DFT results

HSE06 hybrid DFT predicts that Ta2Ni (I4/mmm) has a DOS within ~0.2 eV of E$_{F}$ of 0.852 states/eV per atom and an avg. Fermi velocity v$_{F}$ of 4.226 10⁵ m/s.
GGA-PBEsol predicts that Ga4Sb3P (P-43m) has a DOS within ~0.2 eV of E$_{F}$ of 0.034 states/eV per atom.